First-principles data

compound	space group	case	theory	valence band maximum below the vacuum level [eV]
sodium monophosphide	P2₁2₁2₁	(001) surface plane, 5.0 Å thick film	DFT-HSE06	3.03